In4GaP5 (I-4m2) by r2SCAN → calculated band gap 1.12 eV [expt.: Ga0.2In0.8P (alloy, F-43m): band gap = 1.54 eV (single crystal, 300 K, direct, absorption)]
Zr<sub>3</sub>TiN<sub>4</sub> (I4/mmm), (100) facet, 11.2-Å-thick slab by optB88-vdW → calculated band gap 0.00 eV
NbCo (P63/mmc), (10-10) surface, 4.3 Å film by HSE06 → calculated band gap 0.00 eV
ZrFe<sub>4</sub>Ge<sub>2</sub> (P4<sub>2</sub>/mnm) by PBEsol+DMFT → calculated band gap 0.00 eV
Al<sub>4</sub>InGaSe<sub>6</sub> (Cm) by HSE06+D3 → calculated band gap 2.07 eV
In<sub>7</sub>GaSe<sub>5</sub>S<sub>3</sub> (Pm), free-standing 2D crystal, 2-layer-thick film by r²SCAN+D3(BJ) → calculated band gap 1.58 eV
MoCr<sub>8</sub> (I4/mmm), (101) facet, 10.8-Å-thick slab by HSE06 → calculated band gap 0.00 eV
Mg<sub>2</sub>IrSi<sub>2</sub> (P4/mbm), (100) facet, 9.3-Å-thick slab by HSE12s+SOC → calculated band gap 0.00 eV
MgZr<sub>2</sub>, film, in (10-11) orientation,, ≈14 Å thick, Mg → Ca substitution at the outermost Mg sites by HSE06 → calculated band gap 0.00 eV
Hf<sub>3</sub>S<sub>2</sub>SeTe<sub>3</sub> (R3) by HSE06+D3(BJ) → calculated band gap 0.32 eV
InPO<sub>4</sub> (indium phosphate) (I-4), (100) facet, 5.2-Å-thick slab by HSE06 → calculated band gap 4.81 eV [expt.: bulk InPO4 (orthorhombic, Cmcm): band gap = 4.5 eV]
Ti5Se2S2 (C2/m) by PBEsol+DMFT → calculated band gap 0.00 eV
Pd2In (Pnma), (001) surface, 16.5 Å film by HSE06 → calculated band gap 0.00 eV
Cd<sub>5</sub>Hg<sub>7</sub>S<sub>12</sub> (Pm) by HSEsol → calculated band gap 0.97 eV
Mo<sub>4</sub>AlS<sub>8</sub> (I-4m2), (001) facet, 9.7-Å-thick slab by PBEsol → calculated band gap 0.00 eV
ScPd<sub>4</sub>Ga<sub>2</sub>Al (R-3m), (10-10) facet, 6.3-Å-thick slab by HSE12 → calculated band gap 0.00 eV
CdSnO<sub>3</sub> (cadmium metastannate) (R3c) by WC → calculated band gap 0.68 eV [expt.: CdSnO3 (perovskite): band gap = 3.0 eV]
ZrTaC, film, in (110) orientation,, roughly 9 angstroms thick, using the ordered phase's crystallographic axes, outermost carbon atoms replaced by boron by HSE06 → calculated band gap 0.00 eV
Rh<sub>2</sub>AgSn<sub>2</sub> (P4/mbm), (101) facet, 11.4-Å-thick slab by AM05 → calculated band gap 0.00 eV
TiTaSb (I4/mmm) by HISS → calculated band gap 0.00 eV
Fe2PtPdNi2 (P4/mmm), (101) surface, 7.7 Å film by r2SCAN → calculated band gap 0.00 eV
BaLaTe2 (R-3m), (11-20) surface, 7.0 Å film by rMS-RPBEl → calculated band gap 0.00 eV
CsAu<sub>2</sub>As (Cmcm) by N12 → calculated band gap 0.87 eV
ZrTiSi<sub>4</sub> (Pmma), (110) facet, 7.6-Å-thick slab by HSE06 → calculated band gap 0.00 eV